DFT results

Crystal & Space group & Case & Theory & Result \\
\hline
maricite-type AgMnVO₄ & - & face: (1 1 0) & r²SCAN+U & free energy of adsorbed OH 1.08 eV \\
Ca2Ge7O16 & P-4b2 & Sb on Ge's site & r²SCAN, against HSE06's band edges & defect's donor level, below the conduction-band bottom 1.33 eV; defect's acceptor level, above the valence-band top 3.73 eV; defect's deepest level, from the nearer band edge 1.33 eV \\
Ag32Sn7OsSe32 & Cm & - & r²SCAN+rVV10 & formation energy -0.17 eV/atom \\
hexagonal niobium diselenide & P6̄m2, #187 & - & r²SCAN+D4 & shear modulus 24 GPa; Young's modulus 60 GPa \\